Task: estimate the DFT (r2SCAN) result for neutral gold on the yttrium site in Bi₂AuY in P4/mmm (32-atom cell, chemical potentials of the pure elements).
Answer: E_f 2.86 eV

Task: estimate the PBEsol+D3(BJ) result for an ultrathin sheet of Sn₃S₄Se₂.
Answer: IP 6.24 eV

Q: What does hybrid DFT (HSE06) give for the ZnTl₂F₄ (100) surface in I4/mmm (6.2 Å thick film)?
A: The CBM depth below vacuum is 2.72 eV.

Task: estimate the DFT-PBEsol result for a neutral missing oxygen atom (next to 3 In and 1 Mg) in In₄CdMgO₈ in R3m (28-atom cell, chemical potentials of the pure elements).
Answer: E_f 4.31 eV

Task: estimate the DFT (LDA) result for a film, in (100) orientation, of Rb₂Cs₃I₅ (thickness ≈ 8 Å, indexed as {211} in the underlying cubic cell).
Answer: theoretical Eg 2.61 eV

Q: What does LDA+SOC give for a sheet of 3R-WS2 in R3m (4 layers) (remark: doubtful)?
A: The CBM depth below vacuum is 4.47 eV.

Task: estimate the r²SCAN+SOC result for silicon on the boron site (site 3 of 3) in AlB₆N₇ in C2 (1 in every 24 substituted).
Answer: theoretical largest energy gap near the Fermi level 4.207 eV and theoretical HOMO-LUMO gap 0.000 eV

Q: What does DFT (r2SCAN) give for Cu₂P in P4/nmm?
A: The DOS within ~0.2 eV of EF is 0.312 states/eV per atom.

Task: estimate the DFT-PBEsol result for the (10-10) surface of K5LiSb2 in R-3m (5.1 Å film).
Answer: E_surf 0.25 J/m²

Task: estimate the PET-MAD-S 1.6 (machine-learned potential) result for tin on the indium site (site 2 of 6) in In₆NP₄As in P3m1 (1 in every 18 substituted).
Answer: substitution energy E_sub 0.72 eV

Q: What does DFT (r2SCAN) give for a film, in (101̄0) orientation, of Al₆PdLa₂ (thickness t ≈ 10 Å (ordered-cell indices), In substitution at the outermost Al sites)?
A: The work function is 3.34 eV.

Q: What does r²SCAN+rVV10 give for silicon on the phosphorus site (site 2 of 2) in P₂WO₈ in C2/m (1 in every 8 substituted)?
A: The net spin magnetization integrated over the cell is 1 μ_B and the largest atomic spin magnetic moment is 0.431 μ_B.

Q: What does MS1 give for germanium on the phosphorus site (site 1 of 2) in Al₂NP in Cm (1 in every 8 substituted) (remark: doubtful: the cells may be in different spin or electronic states, so their differences needn't come from the stated change)?
A: The theoretical largest energy gap near the Fermi level is 0.401 eV.

Task: estimate the DFT-PBEsol result for niobium on the tantalum site in V₂TaSi₆ in C222 (1 in every 4 substituted).
Answer: DOS within ~0.4 eV of EF 0.413 states/eV per atom

Task: estimate the rVV10 result for the InAuNi₂Sb (112̄0) surface in P3m1 (8.5 Å thick film) (remark: doubtful: it includes the strain energy of another functional's geometry).
Answer: E_surf 0.97 J/m²

Task: estimate the DFT-PBEsol result for Sc2CuAg3 in P4mm.
Answer: atomic volume 17.2 Å³/atom